Simulation summary

Formula & Symmetry & Case & Method & Remark & Result \\
\hline
Zn$_7$S$_2$Se$_5$ & R3m, no. 160 & uniaxially strained by +0.75% along [0001] & SevenNet-l3i5 (machine-learned potential) & - & strain energy per atom 0.342 meV atom⁻¹; tension-positive uniaxial stress 0.649 GPa \\
19H-SiC & - & +2.25% isotropic strain within the (11$\bar{2}$0) plane & Tersoff (force field) & doubtful: the cell isn't fully relaxed & strain energy per atom 16.89 meV atom⁻¹; average in-plane stress (σ$_{xx}$ + σ$_{yy}$)/2 (tensile > 0) 11.83 GPa \\